1. C₁₂H₉ClMnN₈ in P-1: r2SCAN+rVV10 shifted to the HSE06 gap calculated onset above band gap 0.23 eV, onset of direct absorption at 10 per μm 3.58 eV, direct absorption at 589 nm 2.4 per μm, efficiency of an ideal solar cell 0.5 μm thick by direct absorption 12.2 %
2. Cr₃Pd₂ in C2/m: DFT-r2SCAN nearest neighbours (Cr–Cr) 2.57 Å, nearest neighbours (Cr–Pd) 2.63 Å
3. Y3Sc2Rh3 in Cmcm: DFT-r2SCAN nearest neighbours (Sc–Rh) 2.61 Å, nearest neighbours (Y–Rh) 2.92 Å
4. IrK₂O₆Pa in Fm-3m: DFT-r2SCAN nearest neighbours (Ir–O) 1.96 Å, nearest neighbours (Pa–O) 2.16 Å, nearest neighbours (K–O) 2.92 Å
5. Cs2PtBr2Cl2 in Pmm2: r2SCAN+rVV10 electron density of states mass 1.7 m_e, effective density of conduction states at 300 K 5.4e+19 per cm³, distance to the next conduction band 2.82 eV, hole mass 13 m_e, hole density of states mass 13 m_e, effective density of valence states at 300 K 1.1e+21 per cm³
6. Tl2ZrS3 in P21/m: r2SCAN+rVV10 gap slope with pressure -110 meV/GPa, calculated gap slope with log volume 4.06 eV, calculated least direct gap slope with log volume 4.18 eV, hydrostatic bulk modulus 37.0 GPa
7. AgCl₅NaPu in C2/c: r2SCAN+U band centre from the valence band top (filled shells, Cl 3p) -2.91 eV
8. CsLiHgF4 in P21/m: DFT-r2SCAN mean electron effective mass 0.70 electron masses
9. S₄Sc₅Se in Immm: DFT-r2SCAN nearest neighbours (Sc–S) 2.57 Å, nearest neighbours (Sc–Se) 2.63 Å
10. MgInAl in C2/m: DFT-r2SCAN interband ε2 (3 eV) 4.6, interband ε2 (5 eV) 1.6
11. C₃H₁₀BF₄N in P2₁/m: r2SCAN+rVV10 elastic constant (C11) 23.7 GPa, elastic constant (C12) 10.3 GPa, elastic constant (C13) 12.7 GPa, elastic constant (C22) 28.2 GPa, elastic constant (C23) 8.2 GPa, elastic constant (C33) 37.2 GPa
12. AgCdCuSe₄Sn in I-4: DFT-HSE06 calculated least direct gap 0.61 eV, calculated band gap with spin-orbit coupling 0.52 eV, calculated least direct gap with spin-orbit coupling 0.52 eV
13. CsMgSbTe₃ in P2₁/m: r2SCAN+rVV10 quadrupole coupling size (Mg) 1.80 MHz, highest NQR line (Mg) 0.483 MHz, field gradient Vzz (Sb) -7.39 ×10²¹ V/m², field gradient's asymmetry (Sb) 0.11, quadrupole coupling size (Sb) 97.0 MHz, highest NQR line (Sb) 29.0 MHz
14. Pu₂Rb₂Se₆Zr in C2/m: r2SCAN+rVV10 formation energy -1.75 eV per atom
15. Al₄Cu₂Hf₃ in C2/m: DFT-r2SCAN nearest neighbours (Cu–Al) 2.42 Å, nearest neighbours (Hf–Cu) 2.87 Å, nearest neighbours (Hf–Al) 2.89 Å
16. Bi₂Ca₂Sr in P-3m1: r2SCAN+rVV10 elastic constant (C11) 56.5 GPa, elastic constant (C12) 24.7 GPa, elastic constant (C13) 22.4 GPa, elastic constant (C33) 36.3 GPa, elastic constant (C44) 24.6 GPa, elastic constant (C14) -0.7 GPa
17. CoNb₂Pt in P4/mmm: DFT-r2SCAN net magnetic moment 0.00 μB per atom
18. Ta5Ga2Al in I4/mcm: DFT-r2SCAN reflectance (450 nm) 51 %, reflectance (550 nm) 51 %, reflectance (633 nm) 52 %, reflectance (650 nm) 53 %
19. BeGeO₄Sr in I-4: DFT-r2SCAN quadrupole coupling size (Be) 0.269 MHz, highest NQR line (Be) 0.134 MHz, field gradient Vzz (Ge) 1.27 ×10²¹ V/m², field gradient's asymmetry (Ge) 0.00, quadrupole coupling size (Ge) 6.02 MHz, highest NQR line (Ge) 1.00 MHz
20. OTeTl₄ in P2₁/m: r2SCAN+rVV10 electrons per atom (filled shells, Te 5s) 1.7, band centre from the Fermi level (filled shells, Te 5s) -10.63 eV, electrons per atom (filled shells, Te 5p) 4.3, band centre from the Fermi level (filled shells, Te 5p) -1.90 eV
21. AuHfNb in P4/nmm: DFT-r2SCAN states at Fermi level with spin-orbit coupling 0.78 per eV per atom
22. Mg₄Rh₅Zn in P4/mmm: DFT-r2SCAN shear modulus 69.4 GPa, Young's modulus 178 GPa, Poisson ratio 0.28, density 7.78 g/cm³, hydrostatic bulk modulus 138 GPa, universal anisotropy index 0.30
23. Li₂Sn₅ in P4/mbm: DFT-r2SCAN mean Bader basin volume (Li) 3.9 Å³, mean Bader basin volume (Sn) 31.3 Å³
24. La₃N₆TaZr₂ in C2/m: DFT-r2SCAN wavelength (dip in reflectance) 480 nm, reflectance (dip in reflectance) 12 %